Within r²SCAN, PdAu4Sn (space group C2/m) is found to have an ε2^inter(3 eV) of 10 and an ε2^inter(5 eV) of 6.2.